Computed values

clean (101̄0) surface of AlN, reaction InCH3(g) → InCH3* (adsorption of a growth species), 1.23 nm² supercell by r²SCAN+rVV10 (remark: not checked against measurements) => energy of the adsorbed system relative to the separated surface and adsorbate -2.19 eV
AlMe2Cl adsorbed on Si(111), with one OH on each top Si atom, adsorbed without dissociation, 0.87/nm² by rev-vdW-DF2//r²SCAN+rVV10 (remark: not checked against measurements; an idealized termination) => ΔE_ads relative to ½ [Al(CH3)2Cl]2(g) -0.81 eV